Computed values

low-cristobalite SiO2(101) functionalized with 2.4 Me3SiO and 2.4 OH per square nanometre, recoil ejection of Si(CH3)3 from the surface, single trajectory, recoil energy 9.128 eV, whole Si(CH3)3 group kicked along the outward surface normal, 1 Si–O bond to the surface, group's Si atom 2.25 Å below the topmost atom, 1.63 nm² cell, 0 K / r2SCAN molecular dynamics / kinetic energy of the Si(CH3)3 along the normal (at 122.8 fs): 1.48 eV / kinetic energy of the Si(CH3)3 along the normal (at 148.3 fs): 1.43 eV